Simulation summary

With DD-PBE0, we obtain for the F_O defect in amorphous InGaZnO4 with a low mass density of 5.24 g cm⁻³ (at the oxygen site bound to gallium at 1.82 and 1.89 Å and to zinc at 2.03 Å before defect formation) (remark: a learned potential made the glass; not checked against measurements; one site in one model) a reaction energy of filling the O vacancy (negative if favourable) (from ½F2, charge 0 when empty and +1 when filled, Fermi level at the conduction band minimum) of -4.53 eV and a reaction energy of filling the O vacancy (negative if favourable) (from ½F2, charge +2 when empty and +1 when filled, Fermi level at the conduction band minimum) of -4.96 eV.